{"compound": "Ba2NiF6", "space_group": "#64", "method": "r²SCAN+U shifted to the HSE06 gap", "direct absorption edge (α = 1 μm⁻¹) [eV]": 4.85, "calculated blueshift of the absorption onset from the bandgap [eV]": 0.17, "direct absorption edge (α = 10 μm⁻¹) [eV]": 8.01, "direct-transition absorption coefficient α(589 nm) [per μm]": 0.00, "ideal solar cell efficiency for a 0.5 μm thick absorber with direct absorption only [%]": 0.0}